Compound, Space group, Functional, Result
Ca2AuZn4Ge3, "P-4m2, No. 115", DFT (r2SCAN), colour CIELAB (L*) 75; colour CIELAB (a*) -1; colour CIELAB (b*) -4; colour CIELAB (C*) 5
Hf2AuC, P63/mmc, DFT (r2SCAN), resistivity times mean free path along worst axis 15.0 ×10⁻¹⁶ Ω m²
Li2SO4·H2O, P21, DFT (r2SCAN), electron density of states mass 0.62 m_e; effective density of conduction states at 300 K 1.2e+19 per cm³; distance to the next conduction band 1.96 eV; hole mass 29 m_e; hole density of states mass 23 m_e; effective density of valence states at 300 K 2.9e+21 per cm³
NaCl-type erbium monosulfide, -, DFT (r2SCAN), "electrons per atom (filled shells, Er 5d) 2.3; electrons per atom (filled shells, S 3p) 4.6; band centre from the Fermi level (filled shells, S 3p) -5.82 eV"
Hg2GeO4, "Fddd, No. 70", DFT (r2SCAN), calculated least direct gap slope with log volume 1.92 eV
Na2CdO2, "P21/c, No. 14", r²SCAN shifted to the HSE06 gap, calculated onset above band gap 0.06 eV; onset of direct absorption at 10 per μm 3.04 eV; direct absorption at 589 nm 0.00 per μm; efficiency of an ideal solar cell 0.5 μm thick by direct absorption 15.3 %
MgZrRuPt, F-43m, DFT (r2SCAN), permittivity at 633 nm (ε1) 2.9; permittivity at 633 nm (ε2) 17
Ca3Mg4Zn4, Immm, DFT (r2SCAN), interband ε2 (0.5 eV) 103; interband ε2 (0.75 eV) 50; interband ε2 (1 eV) 28; interband ε2 (1.25 eV) 16; interband ε2 (1.5 eV) 12; interband ε2 (2 eV) 15
YSc3Mg4, "P4/mmm, No. 123", DFT (r2SCAN), absorption of a small sphere in water (400 to 700 nm) 23 μm²/μm³; absorption of a small sphere in water (700 to 1350 nm) 7.0 μm²/μm³
Pd8GeAs2, "C2/m, No. 12", DFT (r2SCAN), volume 15.3 Å³/atom
GaCr3S6, "P3m1, No. 156", DFT (r2SCAN), magnetisation 0.095 T; spin polarisation at Fermi level 98 %
Rb4I3Br, "Cmmm, No. 65", r²SCAN+rVV10, energy above hull 7 meV/atom; cohesive energy 2.92 eV/atom; density 3.58 g/cm³; formation energy with spin-orbit coupling -1.761 eV/atom
V2Mn4Ga3, "P-3m1, No. 164", DFT (r2SCAN), net moment 0.00 μB/atom
SrMg2Ge2, I4/mmm, DFT (r2SCAN), volume 23.4 Å³/atom
K3NbSe4, "Pnma, No. 62", r²SCAN+rVV10 shifted to the HSE06 gap, refractive index at 589 nm (along a) 2.42; refractive index at 589 nm (along b) 2.47; refractive index at 589 nm (along c) 2.40
SmRhIn, "P-62m, No. 189", DFT (r2SCAN), elastic constant (C11) 141 GPa; elastic constant (C12) 84.9 GPa; elastic constant (C13) 86.0 GPa; elastic constant (C33) 130 GPa; elastic constant (C44) 45.7 GPa
Sc3Co, "Cmcm, No. 63", DFT (r2SCAN), net moment 0.03 μB/atom
Cs2Pt(CN)4Br2, C2/c, DFT (r2SCAN), mean electron mass 4.60 m_e
La3As2Se, "Immm, No. 71", r²SCAN+rVV10, "electrons per atom (filled shells, La 5d) 2.0; electrons per atom (filled shells, La 4f) 0.2; band centre from the Fermi level (filled shells, La 4f) -2.26 eV; electrons per atom (filled shells, As 4s) 1.5; band centre from the Fermi level (filled shells, As 4s) -10.45 eV; electrons per atom (filled shells, As 4p) 3.8"
Nd2USe5, "Pnma, No. 62", r²SCAN+rVV10, bulk modulus 69 GPa
BiMoF6, R-3, r²SCAN+U, energy above hull 56 meV/atom; density 5.36 g/cm³; formation energy with spin-orbit coupling -2.578 eV/atom
SrRh2Sn2, P4/nmm, DFT (r2SCAN), unscreened plasma energy of free electrons 3.67 eV; least unscreened plasma energy over polarisations 2.41 eV; lowest plasmon 12.13 eV; plasmonic quality −ε1/ε2 at 633 nm 0.49; sunlight absorbed by an opaque piece 37 %; daylight through a 10 nm film 37 %
Zr4PdC2, "Cmcm, No. 63", DFT (r2SCAN), "electrons per atom (filled shells, Zr 4d) 2.9; band centre from the Fermi level (filled shells, Zr 4d) -2.30 eV; electrons per atom (filled shells, Pd 4d) 9.1; band centre from the Fermi level (filled shells, Pd 4d) -3.93 eV; electrons per atom (filled shells, C 2p) 3.3; band centre from the Fermi level (filled shells, C 2p) -2.85 eV"
C9H9ClN4O, "P-1, No. 2", r²SCAN+rVV10, distance to the next valence band 0.00 eV
SrAuIn2, "Cmcm, No. 63", DFT (r2SCAN), elastic constant (C11) 102 GPa; elastic constant (C12) 41.4 GPa; elastic constant (C13) 51.8 GPa; elastic constant (C22) 79.7 GPa; elastic constant (C23) 20.5 GPa; elastic constant (C33) 82.0 GPa
C18H16Cl2N4O2S2, "P-1, No. 2", r²SCAN+rVV10, elastic constant (C11) 24.6 GPa; elastic constant (C12) 8.9 GPa; elastic constant (C13) 5.5 GPa; elastic constant (C22) 35.6 GPa; elastic constant (C23) 16.1 GPa; elastic constant (C33) 18.2 GPa
Sc12Ni6Pt, "Im-3, No. 204", DFT (r2SCAN), net moment 0.20 μB/atom
Mn9Te8, "P1, No. 1", r²SCAN+rVV10, net moment 0.00 μB/atom
YAg3Se3, "R-3, No. 148", DFT (r2SCAN), electron mass (in the ab plane) 0.21 m_e; electron mass (along c) 0.14 m_e
Sc2GeSi, "P21/m, No. 11", DFT (r2SCAN), shear modulus 71.2 GPa; Young's modulus 173 GPa; Poisson ratio 0.22; density 4.27 g/cm³; hydrostatic bulk modulus 102 GPa; universal anisotropy index 0.63
CsScGe2Br8, "P-3, No. 147", hybrid DFT (HSE06), calculated band gap 3.45 eV
Ca3IrCu, "Pmmn, No. 59", DFT (r2SCAN), interband ε2 (3 eV) 10; interband ε2 (5 eV) 3.9